crystal, symmetry, system, functional, remark, result
"HCOOH adsorbed on bare Si0.5Ge0.5(100), with buckled dimers (p(2×2))", -, "coverage 0.82 per nm², intact", r2SCAN+rVV10, one random arrangement of the alloy, net Bader charge of the adsorbate -0.20 e; vacuum level shift upon adsorption -0.69 eV
the reaction MoCp2Cl2* + H* → MoCp2Cl* + HCl* on Mo(110), -, -, harmonic transition-state theory on RPBE//rev-vdW-DF2, "the barrier may be far too high, as the path may not begin at the reactant's lowest pose; the path's real top is probably higher; probably too high; only an estimate, as no saddle converged", "log10 of the forward rate constant in s⁻¹ at 200 °C, per site at unit coverages -13.4; log10 of the forward rate constant in s⁻¹ at 300 °C, per site at unit coverages -8.4; log10 of the forward rate constant in s⁻¹ at 400 °C, per site at unit coverages -4.9"
tetragonal Os2Al3, "I4/mmm, #139", "isolated [100] wire in vacuum, 1.06 nm in diameter,, 20 atoms per unit cell, composition Al12Os8", r2SCAN, "not checked against measurements; magnetic here, unlike the bulk, perhaps spuriously", "energy ΔE above the bulk crystalline phase (T = 0 K) 0.861 eV/atom; energy relative to bulk, normalised to the nominal surface area (T = 0 K) 2.67 J/m²"
monoclinic HfO2, "P2_1/c, #14", "C-on-O substitution neighboring a Sc-on-Hf substitution, charge 0, spin 1/2, on the O site with 3 Hf at a mean 2.08 Å, about C1 symmetry, nucleus: O with 4 Hf at 2.16 to 2.24 Å, 2.64 Å from the atom with the most spin", HSE06, -, ¹⁷O A_iso -14.1 MHz; anisotropic ¹⁷O hyperfine coupling constant b (A∥ = a + 2b) -4.77 MHz; ¹⁷O quadrupole coupling constant -0.95 MHz; electric field gradient asymmetry parameter 0.68; local spin population from Voronoi analysis 0.030 electrons; net s-electron spin within the atom's projector augmented-wave sphere 0.002 electrons
amorphous In-Ga oxide (In:Ga = 1:5), -, "Ga atom (bonded to 4 O; 3.46 Å from the defect) at an O vacancy with one H 2.9 Å away (charge -1; as H on metal; the missing O was bonded to 4 Ga; the metals nearest to the vacant site are Ga at 1.4 Å, Ga at 1.5 Å, Ga at 2.4 Å, Ga at 3.5 Å and Ga at 3.8 Å)", HSE06 on r2SCAN geometries, "such values missed their lab check; a learned potential made the glass; metals trap two of the electrons, and in HSE06 such forms are almost never as stable as charge +1", NQCC C_Q for Ga-71 29.4 MHz
Ti(C6H6)2 on the Si-terminated (111) facet of TiSi2 (C54 structure) after preadsorption of 1.7 C6H6 per nm², -, surface cell area 1.82 nm², RPBE//rev-vdW-DF2, the same calculation in rev-vdW-DF2 missed its lab check on clean surfaces; it binds differently on the clean surface, change in adsorption energy relative to the clean surface (positive = weaker binding) 0.11 eV
"(OH + H)/Si(100)-(2×1) (one pair per dimer, all OH on one side of the row)", -, "N atom (bonded to 2 C and Al; accepting an H bond from O) of intact adsorbed Al(NMe2)3, areal coverage of 0.85 per square nanometer", HSE06 ΔSCF on r2SCAN+rVV10 geometries, "its lab check passed, but had no case like this; the surface is metastable, as it has a lower form; at best metastable, as a reacted form is lower", binding energy E_b of the nitrogen 1s level with respect to the vacuum level of the surface without adsorbates (calibrated to one measured line) 402.39 eV
elementary step CHCHCCHCHCHCCH* + * → CHCCHCHCHCCH* + CH* on Rh(100), -, -, optB88-vdW//rev-vdW-DF2, the same calculation in rev-vdW-DF2 missed its lab check, reaction barrier measured from the adsorbed reactant 1.27 eV